{"formula": "W3MoS6Se2", "sg": "Pm", "case": "P substituting for S (site 5 of 6), 1 in 12", "xc": "PBE+D3(BJ)", "substitution energy [eV]": 1.62}
{"formula": "orthorhombic B₂Ru", "case": "Pd substituting for Ru, sublattice concentration 1/16", "xc": "optB88-vdW", "remark": "doubtful: it includes the strain energy of another functional's geometry", "substitution energy [eV]": 2.25}
{"formula": "gamma-Ge₃N₄", "sg": "Fd-3m", "case": "Al substituting for Ge (4-fold site), sublattice concentration 1/12", "xc": "r²SCAN", "remark": "doubtful: it includes the strain energy of another functional's geometry", "substitution energy [eV]": -1.12}
{"formula": "ordered Sn₀.₂Si₀.₃Ge₀.₅", "sg": "Cm", "case": "Al substituting for Sn (site 2 of 2), sublattice concentration 1/6", "xc": "LDA", "substitution energy [eV]": -0.13}
{"formula": "Al₃Cu", "sg": "P-3m1", "case": "Cd substituting for Al (next to 9 Al and 3 Cu), sublattice concentration 1/27", "xc": "LDA", "remark": "doubtful: it includes the strain energy of another functional's geometry", "substitution energy [eV]": 0.60}
{"formula": "SeSnTeZn", "sg": "P3m1", "case": "Al substituting for Sn (3-fold site), sublattice concentration 1/8", "xc": "rev-vdW-DF2", "substitution energy [eV]": -0.04}
{"formula": "C15 Be₂Cu", "case": "Zn substituting for Cu, sublattice concentration 1/8", "xc": "GGA-PBE", "substitution energy [eV]": 0.26}
{"formula": "ordered Sn₀.₁₂₅Si₀.₃₇₅Ge₀.₅", "sg": "C2", "case": "Sb substituting for Si (site 3 of 3), sublattice concentration 1/12", "xc": "LAK", "remark": "doubtful: it includes the strain energy of another functional's geometry", "substitution energy [eV]": 1.02}
{"formula": "O₆Sn₂TiZr", "sg": "R3m", "case": "In substituting for Zr, sublattice concentration 1/4", "xc": "GGA-PBE", "substitution energy [eV]": 6.48}
{"formula": "S₂Se₂SnZr", "sg": "P3m1", "case": "Sb substituting for Sn, sublattice concentration 1/4", "xc": "MACE-MPA-0+D3(BJ) (machine-learned potential)", "substitution energy [eV]": 0.84}
{"formula": "rutile F₂Mg", "sg": "P4₂/mnm", "case": "Sb substituting for Mg, biaxial ε_∥ = +1.5% on (001), doping level 1/8", "xc": "AM05", "substitution energy [eV]": 7.27}
{"formula": "Al₅Mo", "sg": "P6₃22", "case": "Pb substituting for Al (site 1 of 3), sublattice concentration 1/30", "xc": "r²SCAN", "substitution energy [eV]": 2.46}